DFT results

Compound; Space group; System; Functional; Result
ThGaAl; P-6m2, #187; -; r2SCAN; formation enthalpy -0.6 eV per atom
Pd3In2; P6_3/mmc, #194; -; r2SCAN; "avg. Bader charge (Pd) -0.46 e; avg. Bader charge (In) 0.68 e"
Y2RhPt3Ge4; P-4m2, #115; -; r2SCAN; density of states at the Fermi level 0.49 per eV per atom
Eu(OH)2Cl; P2_1/m, #11; 151Eu Mössbauer effect; r2SCAN; δ(Eu) relative to EuF3 1.1 mm/s